First-principles data

HSE06 with spin–orbit coupling gives hole transport in tetragonal AlInN₂ (space group No. 122) a S (600 K, doping 1e+18 cm⁻³) of 758 uV/K, a S (600 K, doping 1e+19 cm⁻³) of 561 uV/K, a S (600 K, doping 1e+20 cm⁻³) of 368 uV/K and a S (600 K, doping 1e+21 cm⁻³) of 197 uV/K.
r²SCAN with spin–orbit coupling predicts that hole transport in CsCl-type OsTi (remark: The undoped crystal's own electrons and holes change the coefficient by 10 μV/K or more up to 10²¹ per cm³ at 300 K, up to 10²¹ at 600 K and up to 10²¹ at 900 K, and the second set's often at heavier doping and lower temperature too. Those values hang on the overlap, and on giving electrons and holes the same relaxation time. HSE06 gives these bands no gap) has a S (600 K, doping 1e+18 cm⁻³) of 6 uV/K, a S (600 K, doping 1e+19 cm⁻³) of 6 uV/K, a S (600 K, doping 1e+20 cm⁻³) of 6 uV/K and a S (600 K, doping 1e+21 cm⁻³) of 8 uV/K.
r²SCAN with spin–orbit coupling gives conduction electrons in monoclinic CaF₇V (space group No. 11) (remark: The electrons are so heavy that they may hop rather than move in bands, which the calculation assumes) a S (600 K, doping 1e+18 cm⁻³) of -856 uV/K, a S (600 K, doping 1e+19 cm⁻³) of -657 uV/K, a S (600 K, doping 1e+20 cm⁻³) of -459 uV/K and a S (600 K, doping 1e+21 cm⁻³) of -260 uV/K.
r²SCAN with spin–orbit coupling gives conduction electrons in cubic Al₃As₄In (space group No. 215) a S (600 K, doping 1e+18 cm⁻³) of -591 uV/K, a S (600 K, doping 1e+19 cm⁻³) of -394 uV/K, a S (600 K, doping 1e+20 cm⁻³) of -210 uV/K and a S (600 K, doping 1e+21 cm⁻³) of -80 uV/K.
r²SCAN with spin–orbit coupling gives conduction electrons in trigonal Al₂CaGe₂O₈ (space group No. 147) a S (600 K, doping 1e+18 cm⁻³) of -480 uV/K, a S (600 K, doping 1e+19 cm⁻³) of -285 uV/K and a S (600 K, doping 1e+20 cm⁻³) of -115 uV/K.
HSE06 with spin–orbit coupling predicts that holes in Ba5Bi2O2 (space group C2/m) has a S (600 K, doping 1e+18 cm⁻³) of 688 uV/K, a S (600 K, doping 1e+19 cm⁻³) of 490 uV/K, a S (600 K, doping 1e+20 cm⁻³) of 295 uV/K and a S (600 K, doping 1e+21 cm⁻³) of 109 uV/K.
HSE06 with spin–orbit coupling gives holes in glaserite-type K3Na(SeO4)2 (space group P-3m1) (remark: The holes are so heavy that they may hop rather than move in bands, which the calculation assumes) a S (600 K, doping 1e+18 cm⁻³) of 874 uV/K, a S (600 K, doping 1e+19 cm⁻³) of 675 uV/K, a S (600 K, doping 1e+20 cm⁻³) of 477 uV/K and a S (600 K, doping 1e+21 cm⁻³) of 279 uV/K.
r²SCAN with spin–orbit coupling gives hole transport in monoclinic AsSe₃Te (space group No. 11) (remark: The undoped crystal's own electrons and holes change the coefficient by 10 μV/K or more up to 10²¹ per cm³ at 300 K, up to 10²¹ at 600 K and up to 10²¹ at 900 K, and the second set's often at heavier doping and lower temperature too. Those values, of which some even have their sign reversed, hang on the overlap, and on giving electrons and holes the same relaxation time. r2SCAN can close a real gap. HSE06 gives these bands no gap) a S (600 K, doping 1e+18 cm⁻³) of 1 uV/K, a S (600 K, doping 1e+19 cm⁻³) of 1 uV/K, a S (600 K, doping 1e+20 cm⁻³) of 1 uV/K and a S (600 K, doping 1e+21 cm⁻³) of -1 uV/K.
r²SCAN with spin–orbit coupling gives conduction electrons in hexagonal Ba₃BiN (space group No. 194) (remark: The undoped crystal's own electrons and holes change the coefficient by 10 μV/K or more up to 10¹⁸ per cm³ at 900 K, and the second set's often at heavier doping and lower temperature too. Those values hang on the gap, and on giving electrons and holes the same relaxation time. r2SCAN usually makes a gap too narrow. HSE06 gives these bands a gap of 0.99 eV) a S (600 K, doping 1e+18 cm⁻³) of -574 uV/K, a S (600 K, doping 1e+19 cm⁻³) of -379 uV/K, a S (600 K, doping 1e+20 cm⁻³) of -201 uV/K and a S (600 K, doping 1e+21 cm⁻³) of -92 uV/K.
HSE06 with spin–orbit coupling predicts that electrons in Sn4GeSe5 (space group I4) has a S (600 K, doping 1e+18 cm⁻³) of -153 uV/K, a S (600 K, doping 1e+19 cm⁻³) of -303 uV/K, a S (600 K, doping 1e+20 cm⁻³) of -146 uV/K and a S (600 K, doping 1e+21 cm⁻³) of -52 uV/K.
HSE06 with spin–orbit coupling gives conduction electrons in trigonal Cd₂SeTe (space group No. 156) a S (600 K, doping 1e+18 cm⁻³) of -307 uV/K, a S (600 K, doping 1e+19 cm⁻³) of -135 uV/K and a S (600 K, doping 1e+20 cm⁻³) of -43 uV/K.
HSE06 with spin–orbit coupling gives hole transport in rhombohedral InO₆SbZn₂ (space group No. 146) a S (600 K, doping 1e+18 cm⁻³) of 854 uV/K, a S (600 K, doping 1e+19 cm⁻³) of 656 uV/K, a S (600 K, doping 1e+20 cm⁻³) of 458 uV/K and a S (600 K, doping 1e+21 cm⁻³) of 260 uV/K.